Calculated properties

compound & space group & case & theory & remark & result \\
\hline
amorphous indium zinc oxide with an atomic In:Zn ratio of 1:2 & - & O atom (bonded to 2 In and 2 Zn at 1.93 to 2.25 Å), melt-quench model no. 3, without defects & DFT (r2SCAN) & such values missed their lab check; a learned potential made the glass & quadrupole coupling C_Q of ¹⁷O -1.52 MHz; field-gradient asymmetry η 0.84 \\
nickel disilicide (NiSi2) & Fm-3m, cubic & H bound to the Ni vacancy & r2SCAN+rVV10 on rescaled r2SCAN geometries & not checked against measurements & log10 of the vacancies per host atom needed to trap half of the H (100 °C) -10.4; log10 of the vacancies per host atom needed to trap half of the H (400 °C) -6.4; log10 of the vacancies per host atom needed to trap half of the H (800 °C) -4.2 \\